Task: estimate the r2SCAN meta-GGA result for dolomite-type MgSnB2O6 (window: 900 1050).
Answer: strongest Raman line between 900 and 1050 cm⁻¹ 940 cm⁻¹, scattering efficiency of the strongest Raman line between 900 and 1050 cm⁻¹ 2.0 10⁻⁹ per cm and steradian, scattering efficiency of all the Raman lines between 900 and 1050 cm⁻¹, longitudinal ones aside 2.0 10⁻⁹ per cm and steradian, share of the strongest Raman line between 900 and 1050 cm⁻¹ in the area of all above 50 cm⁻¹, longitudinal ones aside 1 % and highest vibration at Γ, without the longitudinal shift 1247 cm⁻¹